TiNiAl$_6$ (space group C2/m) (at a pressure of 5 GPa) was studied in r2SCAN, where its density of electronic states g(E) within roughly 0.2 eV on either side of the Fermi level equals 0.368 states/eV per atom.

Within LDA, TaFe$_4$Zn (space group F$\bar{4}$3m) is found to have a density of electronic states g(E) within roughly 0.2 eV on either side of the Fermi level of 0.938 states/eV per atom, a near-E$_F$ spin polarization of -22.49 % and a largest local magnetic moment (spin contribution) of 1.248 μB.